DFT results

PBEsol run on SnO2 (space group P6222) finished: effective mass of electrons = 0.36 mₑ; vs measured: SnO2 (P42/mnm): electron mass 0.3 m_e (density-of-states)
r2SCAN run on Fe2CdO4 (space group I41/amd) (remark: doubtful) finished: effective mass of electrons = 2.05 mₑ
PBEsol run on Ti2SrBaO6 (space group Pm) finished: effective mass of electrons = 0.62 mₑ
PBEsol run on Zn2HgCdS4 (space group Cm) finished: effective mass of electrons = 0.10 mₑ